First-principles data

[r2SCAN+U] Cs2MoO3 in Cmcm: bulk modulus K = 49 GPa
[DFT-r2SCAN] (10-12) PmCu2BS4 surface in P3121: surface energy per unit area = 0.62 J/m^2
[DFT-r2SCAN] Cs3Bi2V3O12 in R-3c: computed E_gap = 3.40 eV
[DFT-r2SCAN] (01-18) Ru3OsSi4 surface in R-3m: surface energy per unit area = 1.75 J/m^2
[DFT-r2SCAN] HgCdSi2As4 in I-4: bulk modulus K = 68 GPa
[DFT-r2SCAN] Zn2BiSb3 in P41: G = 22 GPa, Young modulus = 56 GPa
[r2SCAN+rVV10] (01-12) ordered Na0.5Li0.5Te3 surface in P3m1: surface energy per unit area = 0.44 J/m^2
[at 0 K, r2SCAN] CaTa2Si4O14 in Pmc21: maximum r_ij^S = 18.72 pm/V, maximum clamped electro-optic figure of merit n³r = 103.4 pm/V, maximum clamped n³r/ε (ε along the applied field) = 2.15 pm/V
[r2SCAN+rVV10] CuPdCl4 in Pbam: G = 9 GPa, Young modulus = 25 GPa
[r2SCAN+U, at 300 K with vibrations] MgRh2TiO6 in R3: atomic volume at 300 K with phonon contributions (r2SCAN+U) = 10.45 Å³/atom
[DFT-HSE06] Cs5AlO4 in C2/c: computed E_gap = 3.03 eV
[derived from AMSET without the carriers' screening of phonons (r2SCAN's bands fitted to HSE06's, with spin-orbit coupling), and from the phonons' Boltzmann equation (r2SCAN+rVV10)] CsInSb4 in C2, temperature: 300: ZT_max (n-type, T = 600 K, κ_ph scaled from 300 K) = 2.02
[DFT-r2SCAN] NaCl-type neodymium nitride: formation energy = -1.59 eV/atom [measured: formation enthalpy -327 kJ/mol (rock salt)]
[r2SCAN+rVV10] TiNb2 in P-3m1: computed E_gap = 0.00 eV
[r2SCAN+U] Mg2CrNb2O8 in P21/c (remark: the magnetic order is undecided): total magnetic moment per atom = 0.31 μB/atom
[r2SCAN+rVV10] CsRb4Li4Mg6H7F14 in Cmmm: G = 45 GPa, Young modulus = 107 GPa
[r2SCAN+U] MoO3 in Pc: bulk modulus K = 35 GPa
[DFT-r2SCAN] zinc metasilicate in Pbca: formation energy = -2.46 eV/atom [measured: formation enthalpy -1232 kJ/mol (orthorhombic)]
[DFT-PBEsol] W2MoO7F2 in C2/m: density = 6.01 g/cm^3, decomposition energy (negative if stable) = -18 meV per atom, electronic DOS g(E_F) = 0.24 per eV per atom
[DFT-r2SCAN] MgAuZn in P4/nmm: total magnetic moment per atom = 0.00 μB/atom
[DFT-r2SCAN] Sc3MgZr4Tc16 in P3m1: total magnetic moment per atom = 0.00 μB/atom
[TASK] Ba2SnWO6 in R-3: computed TASK lowest direct band gap minus fundamental band gap = 0.00 eV
[r2SCAN+rVV10] (001) LiGaGe2Si5As2 surface in P21/m: surface energy per unit area = 0.39 J/m^2
[DFT-r2SCAN] Rb2KBa2W2O8(AsO4) in P-1: formation energy = -2.46 eV/atom
[r2SCAN+rVV10] Tl3ScSi2Te6 in P-31c, temperature: 300: lattice thermal conductivity κ_L in the c direction at 300 K from the phonon BTE with the r2SCAN functional = 0.37 W/m·K
[DFT-r2SCAN] (100) ScPtAs surface in F-43m: surface energy per unit area = 1.33 J/m^2
[DFT-r2SCAN] Zr6ReOs2 in I4/mcm: density = 9.98 g/cm^3, decomposition energy (negative if stable) = 63 meV per atom, cohesive energy (E_coh) = 6.69 eV/atom, electronic DOS g(E_F) = 0.96 per eV per atom
[Boltzmann equation in the hybrid HSE06] BeSiO3 in Ibam, temperature: 300: mean phonon thermal conductivity at 300 K from Boltzmann transport with the HSE06 hybrid functional = 30.60 W/m·K, κ_L along the lowest-κ direction at 300 K (HSE06, BTE) = 26.03 W/m·K, max-to-min anisotropy ratio of the phonon thermal conductivity at 300 K from HSE06 BTE calculations = 1.43, mean relative phonon linewidth at 300 K (BTE, HSE06) = 0.84 %, off-diagonal fraction κ_OD/κ_L at 300 K from phonon Boltzmann transport at the HSE06 level = 1.66 %
[DFT-HSE06] Ag2BeSiO4 in P1: computed smallest direct gap = 2.82 eV
[perturbation theory (r2SCAN)] Ba4In2Te2Se5 in P4/mbm: ion-clamped dielectric constant passed to AMSET = 6.3
[DFT-PBEsol] Co4Be17Al3 in P-43m: bulk resistivity at room temperature = 20.1 μΩ cm
[HSE06 with spin-orbit coupling where it matters, at 300 K] ordered Cd0.5Zn0.5As in Pca21, carriers: holes: HSE06 hole DOS mass = 0.40 m₀